First-principles data

Formula	Space group	System	Functional	Remark	Substitution energy [eV]
Ti2PBi	P63/mmc	S substituting for P, 1 in 8	GGA-PBEsol	-	-0.56
BaGe2As2	P42mc	Te substituting for As, 1 in 16	GGA-PBEsol	-	0.09
barium bismuthate (BaBiO₃)	#146	selenium atom occupying a bismuth lattice site (site 2 of 2), 1-in-8 replacement	r2SCAN+D3(BJ)-ATM	-	1.03
Hf₃Zr₃ZnBi₂	#157	phosphorus atom occupying a bismuth lattice site, 1-in-12 replacement	GGA-PBEsol	-	-1.55
InAl₅Sb₆	#156	germanium atom occupying an indium lattice site, 1-in-4 replacement	GGA-PBEsol	-	0.86
Ba3LaTi4O12	P4/mmm	Sr substituting for Ba (site 2 of 3), 1 in 6	r²SCAN	-	-0.34
SnGe₂As₄	#111	indium atom occupying a germanium lattice site, 1-in-8 replacement	MACE-MPA-0 (machine-learned potential)	-	-0.31
chalcopyrite CdGeAs2	I-42d	Pt substituting for Ge, 1 in 8	BLYP	doubtful: it includes the strain energy of another functional's geometry	0.30
Cu₂ZnGeTe₄	#82	tantalum atom occupying a copper lattice site (site 2 of 2), 1-in-8 replacement	GGA-PBEsol	doubtful	2.03
Ti₃Ni₄	#148	tantalum atom occupying a nickel lattice site (14-fold site), 1-in-16 replacement	MS-PBEl	-	1.43
RhCoAl2	Fm-3m	Fe substituting for Co, 1 in 8	MACE-MPA-0 (machine-learned potential)	-	0.41
Ti₅C₄O	#166	phosphorus atom occupying a carbon lattice site (site 1 of 2), 1-in-16 replacement	MACE-MPA-0 (machine-learned potential)	-	1.32
CaCuSb	#194	tin atom occupying an antimony lattice site, 1-in-8 replacement	PET-MAD-S 1.6 (machine-learned potential)	-	1.17
α-strontium disilicide	-	arsenic atom occupying a silicon lattice site, 1-in-16 replacement	LDA	doubtful: it includes the strain energy of another functional's geometry	-0.09
trirutile MgBi₂O₆	-	gallium atom occupying a magnesium lattice site, 1-in-4 replacement	r²SCAN	-	1.15
ScHfZr₂N	#10	tungsten atom occupying a scandium lattice site, 1-in-6 replacement	mBEEF	doubtful: it includes the strain energy of another functional's geometry	0.64
ScNi₂B	#153	silver atom occupying a nickel lattice site, 1-in-18 replacement	optB88-vdW	doubtful: it includes the strain energy of another functional's geometry	1.65
paramelaconite (Cu₄O₃)	-	indium atom occupying a copper lattice site (4-fold site), 1-in-16 replacement	PET-OMat-S (machine-learned potential)	-	-0.94
Hf₄TiC₂N₃	#71	chlorine atom occupying a carbon lattice site, 1-in-6 replacement	SOGGA	doubtful: it includes the strain energy of another functional's geometry	2.31
HfSn2Se6	-	Sc substituting for Hf in a sheet, 1 in 4	HSE	doubtful: it includes the strain energy of another functional's geometry	0.56
ordered Mg₀.₅Hg₀.₅SnP₂	#82	germanium atom occupying a phosphorus lattice site, 1-in-16 replacement	vdW-DF-cx	doubtful: it includes the strain energy of another functional's geometry	1.06
Ag2HPS4	P1	Ge substituting for P, 1 in 4	AM05	doubtful: it includes the strain energy of another functional's geometry	0.45
La₃AlO	#221	sulfur atom occupying an oxygen lattice site, 1-in-8 replacement	OFR2	doubtful: it includes the strain energy of another functional's geometry	3.31
CaMgAl	#189	indium atom occupying an aluminum lattice site (next to 6 Ca and 3 Mg), 1-in-9 replacement	LDA	doubtful: it includes the strain energy of another functional's geometry	-0.72
BaAu8Zn4	C2/m	Ag substituting for Au (14-fold site), 1 in 16	GGA-PBEsol	-	0.12
cubic BaZrO3	Pm-3m	Lu substituting for Ba, 1 in 8	PET-MAD-S 1.6+D3(BJ) (machine-learned potential)	doubtful	1.35
ZrTiSe4	P2/m	Re substituting for Ti, 1 in 4	r²SCAN	doubtful: it includes the strain energy of another functional's geometry	3.62
orthorhombic BaSi2	Pnma	Fe substituting for Si (site 1 of 3), 1 in 32	SevenNet-l3i5 (machine-learned potential)	-	1.53
Ti₃IrO	#140	antimony atom occupying an iridium lattice site, 1-in-8 replacement	BLYP	doubtful: it includes the strain energy of another functional's geometry	1.99
6H-perovskite NaBa₃Ru₂O₉	-	iridium atom occupying a ruthenium lattice site, 1-in-4 replacement	GGA-PBEsol	not the ground state; doubtful	0.49
BiAlO3	P4mm	Cd substituting for Al, 1 in 8	SevenNet-l3i5 (machine-learned potential)	-	6.33
La₂Pt₃AgSn₄	#115	bismuth atom occupying a tin lattice site (site 2 of 3), 1-in-16 replacement	SevenNet-l3i5 (machine-learned potential)	-	0.62